Computed values

a-InGaZnO4 at a low density of 5.24 g/cm³, O atom (neighbours Ga at 1.87 Å (which has 4 O), Zn at 2.08 Å (4 O), Zn at 2.13 Å (4 O), In at 2.19 Å (6 O)), defect-free, melt-quenched sample 2, broadened by 1 eV, energy scale aligned to the experimental peak of ZnO
functional: LAK with a full core hole on r2SCAN geometries
remark: not checked against measurements; a learned potential made the glass
peak cross-section of the O K-edge absorption (1st of 3 peaks): 1.19 Mb
peak cross-section of the O K-edge absorption (2nd of 3 peaks): 0.95 Mb
peak cross-section of the O K-edge absorption (3rd of 3 peaks): 0.76 Mb

TiN(111) surface with a full O monolayer at bulk-continuation N sites, one in three O present as O-H, reaction C5H13O2Si* + H* → C3H8 + C2H6O2Si* at a full inhibitor layer of trimethoxy(propyl)silane (bound by Si(nPr)(OMe)3 + H* → SiC5H13O2* + CH4O; 1.8 per nm²), slab cell with a surface area of 1.62 nm²
functional: transition-state theory on optB88-vdW//r2SCAN+rVV10
remark: r2SCAN+rVV10 missed its lab check on layers' densities and losses; a higher saddle may lie on the way
Arrhenius activation energy of the forward reaction (250 °C): 1.80 eV
log10 of the rate constant of the forward reaction in s⁻¹ (250 °C): -4.0
log10 of the reverse rate constant in s⁻¹ (250 °C): 10.9

gas-phase dissociative ionization e⁻ + IrCp2 → IrCp⁺ + Cp + 2 e⁻
functional: B2GP-PLYP-D3(BJ)//ωB97X-D3(BJ)
remark: not checked against measurements
thermochemical threshold energy at 0 K: 11.23 eV

the reaction Al(CH3)3F* → Al(CH3)3* + F* on W(110)
functional: rev-vdW-DF2
remark: this method puts whole depositions too far uphill; a pose with a barely broken bond is lower
reaction energy (each species adsorbed separately): -0.17 eV

amorphous In-Ga-Zn oxide (In:Ga:Zn = 4:1:1), O atom (bonded to 3 In; 3.02 Å from the defect) at an O vacancy holding one H (charge +1; as H on metal; the missing O was bonded to 3 In and 1 Zn; nearest metals Zn at 1.9 Å, In at 2.1 Å, In at 2.2 Å, In at 2.4 Å and In at 3.6 Å)
functional: r²SCAN
remark: not checked against measurements; a learned potential made the glass; without the cell's charged background, about 0.2 eV higher per unit of positive charge; with the core hole its sign may differ
initial-state O 1s binding-energy shift (relative to its element's mean in the defect-free film): -0.65 eV
initial-state O 1s binding-energy shift (relative to the same atom without the defect): 0.14 eV

GaN [P6_3mc], wurtzite phase, under pure shear stress on the (11-20) plane in the [0001] direction
functional: r²SCAN
remark: not checked against measurements; in r2SCAN an instability sets in before the peak
engineering shear strain at the peak stress: 36.8 %

silicon (100) surface, 2×1 dimer reconstruction, with one hydrogen atom on each dimer atom, reaction Si-H* + MoO2Br2 → Si-(MoO2Br2·H)*, slab cell with a surface area of 1.18 nm²
functional: rev-vdW-DF2//r2SCAN+rVV10
remark: not checked against measurements
reaction energy (from the separated reactants to the adsorbed products): -0.59 eV

gaseous CClBr2I, name: dibromochloroiodomethane
functional: r2SCAN-D4//ωB97X-D3(BJ)
remark: this method's mean absolute error is over its lab check's limit
vertical ionization energy: 9.25 eV

transition state of the gas-phase protolysis Mo(CH2CHCH2)Cp(CO)2 + CH3OH → Mo(CH3O)Cp(CO)2 + CH3CHCH2, singlet PES
functional: ωB97X-D3(BJ)
Mo-C distance (breaking bond): 2.46 Å
Mo-C Mayer bond order (breaking bond): 0.79
H-O distance (breaking bond): 1.24 Å
H-O Mayer bond order (breaking bond): 0.38
Mo-O distance (forming bond): 2.10 Å
Mo-O Mayer bond order (forming bond): 0.44

HfO2 [Pca2_1], Al-N pair (Al_Hf–N_O), lowest formation energy configuration for each q
functional: DD-r2SCAN
remark: not checked against measurements
relaxation volume (charge +3, Fermi level at the valence band top): 1.9 Å³
relaxation volume (charge +3, Fermi level at the conduction band bottom): 7.4 Å³

SiF2I2 adsorbate on Ru/Si-terminated RuSi(110) in the CsCl structure
functional: rev-vdW-DF2
remark: this method missed its lab check; an adsorbed state has a lower form, perhaps behind a barrier
adsorption energy (negative if bound): -0.87 eV
formation energy (against HF(g), SiH4(g), HI(g) and H2(g)): -4.63 eV

β-Si3N4 [P6_3/m], substitutional As on the Si site (As_Si), defect charge of +1
functional: r²SCAN
remark: such values missed their lab check; the frozen core may make Si's shifts 10 to 20% too large
initial-state Si 2p binding-energy shift from the perfect crystal (mean over 2 atoms 2.9 Å from the defect's centre): 0.64 eV
initial-state Si 2p binding-energy shift from the perfect crystal (mean over 2 atoms 3.0 Å from the defect's centre): 0.61 eV
initial-state Si 2p binding-energy shift from the perfect crystal (mean over 4 atoms 3.1 Å from the defect's centre): 0.63 eV